Simulation summary

HSE06 on r²SCAN geometries run on amorphous InGaZnO4, Ga atom (with a share of the trapped electrons; neighbours O at 1.85, 1.88 and 1.90 Å; nearest metal In at 2.64 Å; 1.59 Å from the defect) at an O vacancy (charge 0; the missing O was bonded to 1 In, 1 Ga and 1 Zn; nearest metals In at 1.4 Å, Ga at 1.6 Å, Zn at 2.3 Å, Zn at 2.8 Å and Zn at 3.0 Å) (remark: such values missed their lab check; a learned potential made the glass; the sign means little, as η is near 1) finished: quadrupole coupling C_Q of ⁷¹Ga = -15.3 MHz, field-gradient asymmetry η = 0.93